First-principles data

Task: estimate the DFT (r2SCAN) result for an O atom (bonded to 1 Ga and 3 Zn; 3.99 Å from the defect) at an O vacancy holding one H (charge -1; as H on metal; the missing O was bonded to 1 In, 1 Ga and 2 Zn; nearest metals Zn at 2.0 Å, In at 2.1 Å, Zn at 2.3 Å, Ga at 2.4 Å and Zn at 2.9 Å) in amorphous In-Ga-Zn oxide (In:Ga:Zn = 5:1:6) (remark: not checked against measurements; a learned potential made the glass; it may ionize in a larger cell; metals trap two of the electrons, and in HSE06 such forms are almost never as stable as charge +1; without the cell's charged background, about 0.2 eV higher per unit of positive charge; with the core hole its sign may differ).
Answer: O 1s XPS binding energy shift (initial-state approximation) referenced to the mean of all O sites in the defect-free film 0.03 eV and defect-induced initial-state shift in the O 1s binding energy of the same atom -0.25 eV

Q: What does r2SCAN on r2SCAN+rVV10 geometries give for a free-standing (101) slab of tetragonal (P42/nmc) Hf0.5Zr0.5O2 with 3 cation layers (indexed with a = 3.6 Å, b = 3.6 Å, c = 5.2 Å, alternating Hf/Zr layers, coverage of 4 H2O per 45 Å² surface cell on each side) (remark: not checked against measurements; it may have no barrier to the lower form; only metastable)?
A: The E_rel w.r.t. monoclinic P21/c bulk and H2O(g) at 0 K is -41.6 meV per cation.

Task: estimate the PBE0-D3(BJ) on r2SCAN+rVV10 geometries result for the reaction Hf-O + HCl → Hf-Cl + H-O of one molecule with one Hf-O bond in HfSiO4 (amorphous) (one typical site with d(Hf–O) = 2.24 Å, CN(attacked Hf) = 6 O, CN(leaving O) = 1 Si + 2 Hf, angles at O = 104° and 127° to this bond) (remark: the same calculation in r2SCAN+rVV10 missed its lab check on reaction energies; a learned potential made the glass; other bonds change too; the search is unsure in glasses with a metal; the molecule splits at another bond first; the attacked bond doesn't fully break).
Answer: product-state energy with the free molecule plus empty glass as the zero of energy (negative = more stable) 0.44 eV

Q: What does DFT (r2SCAN) give for a Ga atom (bonded to 4 O; 3.01 Å from the defect) at an O vacancy (charge 0; the missing O was bonded to 1 In and 2 Ga; nearest metals Ga at 1.7 Å, In at 2.0 Å, Ga at 2.1 Å, Ga at 3.0 Å and Zn at 3.3 Å) in a-InGaZnO4 obtained at a quenching rate of 270 K ps⁻¹ (remark: not checked against measurements; a learned potential made the glass; with the core hole its sign may differ)?
A: The Ga 1s XPS binding energy shift (initial-state approximation) referenced to the mean of all Ga sites in the defect-free film is -0.16 eV and the defect-induced initial-state shift in the Ga 1s binding energy of the same atom is -0.23 eV.

Task: estimate the transition-state theory on r2SCAN+rVV10 result for the reaction Mo(NtBu)2(NMe2)2 → Mo(NtBu)2(NMe2)* + NMe2* (Mo(NtBu)2(NMe2)2 = bis(tert-butylimido)bis(dimethylamido)molybdenum) at a full inhibitor layer of bis(dimethylamino)dimethylsilane (bound by SiMe2(NMe2)2 → SiC6H17N2* + ½ H2; 2.0 per nm²) on clean molybdenum (110) surface (cell footprint 1.54 nm², gas pressure set to 10 Pa) (remark: not checked against measurements; a higher saddle may lie on the way; a product has no bond to the surface, and might desorb; an unconfirmed saddle; the inhibitors move aside, over an unknown barrier; with estimated vibrations).
Answer: log10(net TOF / s⁻¹) at 150 °C, without competing reactions -38.2, log10(net TOF / s⁻¹) at 250 °C, without competing reactions -32.4 and log10(net TOF / s⁻¹) at 350 °C, without competing reactions -28.3

Task: estimate the LDA on r2SCAN+rVV10 geometries result for an Sc_Al + O_N complex at the (10-10)-plane 180° domain wall in wurtzite AlN (IDB*, zigzag orientation, q = +1, defect components at r1 = (0.333, 0.667, 0) and r2 = (0.333, 0.667, 0.5) (non-polar parent cell), wall cross-section 93 Å² per defect) (remark: not checked against measurements; uncorrected for its images' field, which can attract the wall).
Answer: E_bind (defect–wall, positive when attractive) 0.143 eV and unsigned energy difference of the defect between the two domains 0.268 eV

Task: estimate the ωB97X-D3(BJ) result for gaseous dmae (name: 2-dimethylaminoethoxyl radical).
Answer: Hirshfeld ρs(N) 0.06, lowest spin population on any one CH2 group from Hirshfeld analysis 0.10, maximum Hirshfeld α − β electron population of any one CH2 group 0.11 and Hirshfeld ρs(O) 0.70

Task: estimate the DFT (r2SCAN) result for the H_i defect in Al3Ni2 [P-3m1] (most favorable position, H surrounded by 1 Ni and 1 Al atoms) (remark: rough, from a coarse k-mesh).
Answer: relaxation volume 2.0 Å^3

Q: What does DFT (r2SCAN) give for the Al adatom on OsAl(111) (CsCl prototype, Al-terminated) (bulk-truncated surface, most stable termination) (remark: this method missed its lab check on pure metals' adatoms; this ideal face wouldn't be stable in equilibrium; uses lower magnetic states in which it wasn't relaxed)?
A: The migration barrier is 0.98 eV.

Task: estimate the TASK on r2SCAN geometries result for InGaZnO4 in the R3m structure with 6.25% S occupancy of the O positions (dopant density 3.1×10²¹ cm⁻³) (crystal with Ga and Zn in separate layers, periodic array of neutral dopants, site beside 1 Ga and 3 Zn, at the undoped r2SCAN lattice, site symmetry 3m, no spin-orbit coupling) (remark: not checked against measurements; another form is close in energy, and other methods may prefer it).
Answer: theoretical energy gap between the highest occupied and lowest unoccupied bands of the doped cell on the k-point mesh 2.447 eV

Q: What does rev-vdW-DF2 give for an ordered monolayer of the phosphonic acid C8H19O3P (R-PO(OH)2 → RPO3H* + ½ H2, R = octyl) on bare Ru(0001) substrate (4.54 × 10¹⁴ molecules/cm², 2 per cell) (remark: this kind of calculation missed its lab check; such tilts were far too large)?
A: The average inclination of the tails to the substrate normal is 39.5 °.

Q: What does harmonic transition-state theory on RPBE//rev-vdW-DF2 give for the elementary step Co(CO)3* + * → Co(CO)2* + CO* on Co(0001) (remark: the program warned about an electronic state)?
A: The lg(k_rev/s⁻¹) at 300 °C, site-normalised, unit coverages is 7.9.

Q: What does scalar-relativistic MP2 give for an isolated neutral Fe–As atom pair (zero of energy at infinitely separated atoms, lowest electronic state obtained) (remark: not checked against measurements)?
A: The interatomic potential at 0.9 Å is 166.8 eV, the interatomic potential at 1.1 Å is 61.37 eV, the interatomic potential at 1.2 Å is 37.74 eV, the interatomic potential at 1.3 Å is 23.14 eV, the interatomic potential at 1.4 Å is 13.30 eV and the interatomic potential at 1.5 Å is 9.090 eV.

Q: What does rev-vdW-DF2 give for Ru_6/α-cristobalite SiO2(101) with 4.9 single Si–OH groups per nm² (best structure from the search, no reaction with the substrate) (remark: the same calculation in r2SCAN+rVV10 missed its lab check; may include a change of the surface itself; rests on an intact structure that is metastable against reacting with the surface)?
A: The −E_form per atom of the adsorbed cluster, relative to isolated adatoms (positive = stable) is 3.32 eV, the binding energy of one atom to the rest of the adsorbed cluster, relative to an isolated adatom (positive if bound) is 4.68 eV, the excess energy per atom relative to the bulk metal is 2.97 eV, the binding energy per atom relative to free atoms (positive = bound) is 4.19 eV, the fragmentation energy, N → 4 + 2 atoms, both fragments adsorbed is 5.65 eV and the fragmentation energy, N → 3 + 3 atoms, both fragments adsorbed is 6.56 eV.

Task: estimate the DFT (PBEsol) result for 50 cat.% Zr-doped tetragonal HfO2 (P42/nmc), dopants filling adjacent cation planes in turn normal to the polar-phase c axis (Hf16Zr16O64 cell at its equilibrium lattice parameters).
Answer: smallest pseudocubic lattice constant 5.057 angstrom, median of the three pseudocubic lattice parameters 5.057 angstrom and largest pseudocubic lattice parameter 5.173 angstrom

Task: estimate the RPBE//r2SCAN+rVV10 result for the reaction thiophene → C4H3S* + H* (by C-H scission, with the H going to the surface's N) on bare TiN(100) slab (A = 1.16 nm² per cell) (remark: not checked against measurements; its electronic state is in doubt).
Answer: adsorbed-product state energy with respect to the isolated reactants 1.13 eV

Q: What does DFT (r2SCAN) give for antipolar orthorhombic (Pbca) ZrO2 with La on 6.25% of the cation sites and Nb on 6.25% of the cation sites (stress-free, one quasi-random Zr28La2Nb2O64 cell) (remark: not checked against measurements)?
A: The smallest pseudocubic lattice constant is 5.081 angstrom, the median of the three pseudocubic lattice parameters is 5.130 angstrom and the largest pseudocubic lattice parameter is 5.286 angstrom.

Task: estimate the ωB97M-V//ωB97X-D3(BJ) result for the dissociative ionization channel e⁻ + [CuF]2(g) → CuF⁺(g) + CuF(g) + 2 e⁻ (remark: not checked against measurements; unsure, as CCSD(T) disagrees).
Answer: thermodynamic energy threshold E_thr at 0 K 12.13 eV

Q: What does r2SCAN on r2SCAN+rVV10 geometries give for an N atom (in H4HfN2; bonded to 2 H and Hf; one of 2 alike) of the adsorbed product of the step N-H* + N-Hf(NH2)3* → (N)2Hf(NH2)2* + NH3 (earlier: HfCl4 binds at N-H and loses Cl as HCl, then NH3 replaces the grafted group's Cl with NH2, releasing HCl (three times)) on β-Si3N4(0001) surface with 6.0 NH2 and 6.0 NH groups per nm² (0.67 nm⁻² coverage) (remark: the product may have lower forms)?
A: The N Bader charge (ground state) is -1.41 e, the QTAIM charge of N in the presence of the core hole, including the hole's charge is -1.29 e, the core-hole-induced increase in the adsorbate's Bader electron count (overestimates CT) is 0.25 and the highest minus lowest initial-state N 1s core-level shift (CLS) among like atoms is 0.16 eV.

Task: estimate the DFT (r2SCAN) result for the Y_Hf defect in t-HfO2 (remark: this charge state isn't settled).
Answer: distance between Y and its nearest neighbor O in the +1 charge state 2.18 angstrom and Y displacement from the ideal lattice site, charge state +1 0.07 angstrom

Q: What does CCSD(T)//ωB97X-D3(BJ) give for the gas-phase dissociative electron attachment e⁻ + SeMeBr → SeBr⁻ + CH3 (remark: not checked against measurements)?
A: The thermodynamic energy threshold E_thr at 0 K is 0.08 eV.

Task: estimate the transition-state theory on optB88-vdW//r2SCAN+rVV10 result for the reaction O-H* + MoCp2H2 → O-MoH2(C5H5)* + CpH (MoCp2H2 = bis(cyclopentadienyl)dihydridomolybdenum) on amorphous WO3 with 4.1 OH/nm² (model of the native oxide on W) (cell footprint 1.46 nm², gas pressure set to 10 Pa) (remark: r2SCAN+rVV10 missed its lab check on sticking probabilities; one patch of a glass that a learned potential made).
Answer: log10(net TOF / s⁻¹) at 150 °C, without competing reactions -2.1, log10(net TOF / s⁻¹) at 250 °C, without competing reactions 1.2, log10(net TOF / s⁻¹) at 350 °C, without competing reactions 1.7 and log10(net TOF / s⁻¹) at 450 °C, without competing reactions 1.9

Task: estimate the DFT (r2SCAN) result for a freestanding 0.76 nm (110) film of Cu [Fm-3m] (thickness: 6 atomic layers, top-side adsorbate: ordered F at 5.5 atoms/nm², temperature: 300 K, transport direction: [1-10], partitioning: atomic-sphere projection).
Answer: relative contribution of adsorbed fluorine to the ballistic conductance 2.4 %, layer-resolved ballistic conductance fraction (layer 1 from the top) 17.4 %, layer-resolved ballistic conductance fraction (layer 2 from the top) 15.8 %, layer-resolved ballistic conductance fraction (layer 3 from the top) 16.0 %, layer-resolved ballistic conductance fraction (layer 4 from the top) 16.6 % and layer-resolved ballistic conductance fraction (layer 5 from the top) 16.1 %

Task: estimate the PBE0-D3(BJ) result for the gas-phase reaction GaH2(NHMe) → GaH2 + NHMe (remark: not checked against measurements).
Answer: BDE_298 348.8 kJ mol⁻¹ and molar reaction entropy Δ_rS_m at 298 K and 1 bar 167 J/(mol K)

Task: estimate the RPBE-D3//r2SCAN+rVV10 result for MoOCl4 adsorbate on a bare silicon (100) substrate, p(2×2) buckled-dimer surface (intact molecule, surface coverage 0.85 nm^-2) (remark: the same calculation in r2SCAN+rVV10 missed its lab check; partly dissociated, with a bond stretched by over 18%; at best metastable, as a reacted form is lower in r2SCAN+rVV10).
Answer: adsorption energy (negative if bound) -3.45 eV

Task: estimate the HISS + transition-state theory with a kT/h prefactor result for the near-interface indium dangling bond (backed by two arsenic atoms and one oxygen atom) in a stack of HfO2 on indium-terminated InAs(001) (0.3 Å into the InAs from interface 1, the upper cation-terminated (001) face of InAs against HfO2, total charge +1, reaction: In-H + H on an anion → bare In + H2) (remark: one path at one site in one model; the atom ends bonded to another, not bare; an end point may not be fully relaxed; not checked against measurements).
Answer: log10(k_reverse [s⁻¹]) at 125 °C, incl. ZPE 10.7 and log10(k_reverse [s⁻¹]) at 400 °C, incl. ZPE 11.9

Task: estimate the r2SCAN on HSE06 geometries result for interstitial Si in zinc-blende SiGe [F-43m] (an ordered alloy, charge -1, spin 1/2, about C1 symmetry, nucleus: Si with 4 Ge at 2.38 to 2.40 Å, 5.17 Å from the atom with the most spin, the higher in isotropic coupling's size of 2 such) (remark: the state is in doubt; probably depends on the cell's size).
Answer: Voronoi spin population of the atom 0.013 electrons

Task: estimate the r2SCAN+rVV10//rev-vdW-DF2 result for the reaction MoBr3* → MoBr2* + Br* on Si-terminated Mo3Si(110) (remark: the same calculation in rev-vdW-DF2 missed its lab check).
Answer: activation energy from the adsorbed reactant 0.22 eV

Task: estimate the DFT (r2SCAN) result for Ge2LaRu2 [I4/mmm] (r2SCAN-optimized geometry).
Answer: specific Sharvin conductance, (001) plane 0.586 ×10¹⁵ S/m², specific Sharvin conductance, (100) plane 0.321 ×10¹⁵ S/m², specific Sharvin conductance, (110) plane 0.343 ×10¹⁵ S/m², specific Sharvin conductance, (101) plane 0.381 ×10¹⁵ S/m² and specific Sharvin conductance, (111) plane 0.352 ×10¹⁵ S/m²

Task: estimate the DFT (PBEsol) result for Hf0.5Zr0.5O2:Cd (Pca2₁, 9.38% cation-site substitution, 4.69% of O sites vacant for charge balance) (0 GPa, Zr15Hf14Cd3O61 quasirandom supercell, single configuration) (remark: not checked against measurements; the polar phase is strongly distorted; a more distorted form of the stress-free polar phase is lower).
Answer: Hill-averaged bulk modulus 192 GPa and modulus of rigidity (Hill average) 73 GPa

Task: estimate the RPBE//rev-vdW-DF2 result for Ti(N(CH3)2)Cl adsorbed on Al-terminated γ-TiAl(110) (remark: the same calculation in rev-vdW-DF2 missed its lab check; may include the slab's own magnetism).
Answer: formation energy E_f with respect to solid titanium and gaseous CH4, NH3, HCl and H2 -0.23 eV

Task: estimate the HSE06 on r2SCAN geometries result for an In atom (neighbours O at 2.02, 2.14, 2.19, 2.26 and 2.29 Å; H at 1.94 Å; nearest metal In at 3.07 Å; 1.94 Å from the defect) at an O vacancy holding two H (charge +2; as one H on metal and a hydroxyl; the missing O was bonded to 3 In and 1 Zn; nearest metals In at 2.0 Å, Zn at 2.1 Å, In at 2.3 Å, In at 2.7 Å and Ga at 3.1 Å) in amorphous mixed oxide of indium, gallium and zinc in the atomic proportions 4:2:3 (remark: such values missed their lab check, which had only other elements; a learned potential made the glass; the sign means little, as η is near 1).
Answer: C_Q(¹¹⁵In) 226 MHz and quadrupolar asymmetry parameter ηQ 0.95